Calculated properties

| formula | system | method | remark | closest bonding distance of adsorbate Cl to surface Zr [Å] | largest change in Cl–Cl bond distance upon adsorption [Å] |
|---|---|---|---|---|---|
| Cl2 adsorbed on fluorinated monoclinic ZrO2(-111), with 18.0 F per nm² | coverage 0.75 per nm², intact | r²SCAN+rVV10 | the surface is metastable, as it has a lower form | 3.34 | 0.003 |